Cd₃Pd₄ (No. 148), lattice parameters set to Pd₄In₃ values by PBEsol+DMFT → largest screened d-shell local moment in the paramagnetic phase 0.012 μB, maximum equal-time d-shell moment 0.497 μB, mass enhancement m*/m 1.001
ScC₂ (No. 12) by DFT (LDA) → computed band gap 0.0 eV
Al₃Ru₄Ti (No. 65) by DFT-r2SCAN → mass per unit volume 8.153 g/cm3, average nearest-neighbor distance 2.591 Å, unit-cell edge length a 6.010 Å, lattice parameter b 12.02 Å, c-axis length 6.013 Å
C₄H₇I₂NS₂ (No. 9) by DFT-r2SCAN → computed smallest direct gap 2.539 eV
Mn₂GeIn (No. 123) by DFT-HSE06 → net spin moment 1.6 Bohr magnetons per atom
Fe₂CuAuO₄ (No. 187) by DFT-r2SCAN (remark: doubtful: the gap is so narrow that the bands may be crossed or inverted) → computed band gap 0.0 eV
ReCaF₆ (No. 148), under uniaxial strain of -0.8% in the [0001] direction by DFT-PBEsol (remark: doubtful: the cell may not be fully relaxed) → unit-cell edge length a 5.794 Å, mass per unit volume 4.026 g/cm3, mean strain normal to the load axis 1.299 %
Ba₄SnGeBi₄ (No. 8) by DFT-r2SCAN → ΔE_f -0.8 eV atom⁻¹
AuS2TaO7 (Cmcm) by r²SCAN+D3(BJ) (remark: doubtful) → hole effective mass (harmonic mean over directions) 5.916 m_e
CuRhW₂Nb₄ (No. 166) by SevenNet-0 (machine-learned potential) → volume 16 Å3/atom
RbBrF₆ (No. 166), lattice parameters set to CsBrF₆ values by DFT-HSE06 → computed smallest direct gap 5.195 eV
Al₅In₂P₆As (No. 160) by DFT (LDA) (remark: doubtful: it includes the strain energy of another functional's geometry) → ΔE_f -0.5 eV atom⁻¹
TaHf₃S₂Te₅Se (No. 6), biaxially strained by -1.5% in the (010) plane by rVV10 → N(E) within ~0.4 eV of E_F 0.409 states/eV per atom, strain energy 2.812 meV per atom, average in-plane stress (tensile positive) -1.092 GPa
MoVSiC₃ (No. 156) by mBEEF → ΔE_f 0.2 eV atom⁻¹
half-Heusler CuMgSb, biaxially strained by +1.5% in the (001) plane by PET-OMat-S (machine-learned potential) → softest optical mode frequency at q = 0 (negative if unstable) 145.3 1/cm
1T-NbTe2 (P-3m1), -2.4% uniaxial strain along [11-20], other dimensions held by TASK → N(E) within ~0.2 eV of E_F 0.574 states/eV per atom, average Fermi velocity 5.000 10⁵ m/s